Calculated properties

We ran r2SCAN+rVV10 on the reaction Si(nBu)(OH)3 → C4H11O3Si* + H* (by O-H scission, with the H going to the surface's N; Si(nBu)(OH)3 = butyltrihydroxysilane) on bare TiN(100) slab (1.16 nm² cell) and found that its Bader charge of the reacting Ti atom at the transition state is 1.89 e, its Bader charge of the reacting N atom at the transition state is -1.79 e, its Bader charge of the reacting O atom at the transition state is -1.52 e and its Bader charge of the reacting H atom at the transition state is 0.56 e.

We ran r2SCAN+rVV10 on the ligand transfer F* + SiCl2(CH3)2 → Cl* + SiFCl(CH3)2, which hands Cl to a top Ti atom (originally bonded to 4 O and 2 F) on (101) facet of anatase TiO₂, fluorinated with 10.3 F per nm² (1.16 nm² cell) and found that its Bader charge of the reacting Ti atom at the transition state is 2.38 e, its Bader charge of the reacting F atom at the transition state is -0.78 e, its Bader charge of the reacting Si atom at the transition state is 2.95 e and its Bader charge of the reacting Cl atom at the transition state is -0.61 e.

When the etch step *OH + *OH → *O + H2O(g) (H2O forming from OH and a neighbouring OH; once the site has reacted with 2 HBr) on (001)-oriented tetragonal SrTiO₃ with a clean SrO-terminated surface (1.21 nm² cell) is calculated with r2SCAN+rVV10 (remark: the saddle covers only a later part of the step), the Bader charge of the reacting Ti atom at the transition state is 2.27 e and the Bader charge of the reacting H atom at the transition state is 0.62 e.

When the etch step HF(g) → F (on 1 Ti) + H (on 1 C) (HF breaking its H-F bond) on clean (100) surface of TiC (1.21 nm² cell) is calculated with r2SCAN+rVV10, the Bader charge of the reacting Ti atom at the transition state is 1.85 e, the Bader charge of the reacting C atom at the transition state is -1.77 e, the Bader charge of the reacting F atom at the transition state is -0.75 e and the Bader charge of the reacting H atom at the transition state is 0.54 e.